[DFT (PBEsol)] SrLaCuIn [F-43m]: ΔEf = -0.2 eV/atom